Calculated properties

r²SCAN predicts that CoIr$_3$Ga$_4$ (I4/mmm, No. 139) has a density of states at the Fermi level of 0.25 per eV per atom.
r²SCAN predicts that BaMg2Ag4Zn (R-3m) has a density of states at the Fermi level of 0.42 per eV per atom.
r²SCAN predicts that ScMn2Ge2 (I4/mmm) has a density of states at the Fermi level of 0.68 per eV per atom.
r²SCAN predicts that TiVW$_{14}$ (Cmmm, No. 65) has a density of states at the Fermi level of 0.35 per eV per atom.